Compound, Symmetry, Case, Theory, Remark, Substitution energy E_sub [eV]
SnSi3, P1, "Al substituting for Si (site 9 of 9), 1 in 18", DFT (PBEsol), -, 0.40
tetragonal LaOH, P4/nmm, "O-site As (As_O), 1 of 8 replaced", DFT (LDA), doubtful: it includes the strain energy of another functional's geometry, 7.39
monoclinic Al3GaPSb2As, Pm, "Sb-site Ge (Ge_Sb) (next to 4 Al), 1 of 8 replaced", SCAN, doubtful: it includes the strain energy of another functional's geometry, 0.80
AlP, Imm2, "S substituting for P, under +0.8% of biaxial strain in the (110) plane, 1 in 16", WC, doubtful: it includes the strain energy of another functional's geometry, 0.15
monoclinic CdBa3F8, Pm, "Ba-site K (K_Ba) (site 1 of 3), 1 of 6 replaced", DFT (PBEsol), -, 6.09
orthorhombic Ga2MgGeN4, Pmm2, "Ge-site Bi (Bi_Ge), +2% biaxial strain in the (001) plane (indexed on the ordered cell), 1 in 4", PET-OMat-S+D3(BJ) (machine-learned potential), -, 3.47
rhombohedral Nb2LiNaO6, R3, "Li-site Mg (Mg_Li), 1 of 4 replaced", MACE-MPA-0+D3(BJ) (machine-learned potential), -, -1.46
monoclinic In4P3As, Pm, "P-site Ge (Ge_P) (site 3 of 3), 1 of 12 replaced", DFT (PBE), -, 1.38
Ba3P, P-31m, "La substituting for Ba, 1 in 18", optB88-vdW, doubtful: it includes the strain energy of another functional's geometry, 0.44
tungsten(IV) sulfide, -, "W-site vanadium in a sheet, 1 of 12 replaced", DFT (PBE), -, 0.04
trigonal SnGe2Se2Te, P3m1, "Sn-site Ga (Ga_Sn), 1 of 4 replaced", WC, doubtful: it includes the strain energy of another functional's geometry, 0.25
cubic cesium hexachlororhenate(IV), Fm-3m, "Cl-site Te (Te_Cl), 1 of 24 replaced", DFT (LDA), doubtful: it includes the strain energy of another functional's geometry, 2.83
Ge3N4, P31c, "C substituting for N (site 3 of 4), 1 in 16", MACE-MPA-0 (machine-learned potential), -, 2.25
rhombohedral C3S, -, "O-site N (N_O) (site 1 of 9), 1 of 15 replaced", DFT (r2SCAN), doubtful: it includes the strain energy of another functional's geometry, 5.75
MnSiN2, Pna21, "Ga substituting for Si, 1 in 8", DFT (PBE), -, 2.44
monoclinic Ti8Si7Ge, P2/m, "Si-site As (As_Si) (site 5 of 5), 1 of 14 replaced", MACE-MPA-0 (machine-learned potential), doubtful, 0.26